First-principles data

PET-OMat-S (machine-learned potential) run on Ta3VC4 (space group Pm-3m, cubic), -0.8% uniaxial strain along [001] finished: ΔE vs. the undeformed cell = 1.338 meV per atom, uniaxial stress (+ tensile, − compressive) = -4.962 GPa
PET-OMat-S (machine-learned potential) run on Hf3B2N (space group P-3m1, trigonal), +1.2% uniaxial strain along [0001] finished: ΔE vs. the undeformed cell = 1.364 meV per atom, uniaxial stress (+ tensile, − compressive) = 2.736 GPa
SevenNet-0+D3(BJ) (machine-learned potential) run on ordered Cd0.8Hg0.2S0.8Te0.2 (space group Cm, monoclinic), +1.6% biaxial strain in the (001) plane finished: ΔE vs. the undeformed cell = 1.954 meV per atom, ⟨σ∥⟩ (tension positive) = 0.719 GPa
SevenNet-l3i5 (machine-learned potential) run on Rh3Co4Ni (space group Pm, monoclinic), +6.75% shear strain between [100] and [010] finished: ΔE vs. the undeformed cell = 13.50 meV per atom, τ = 5.080 GPa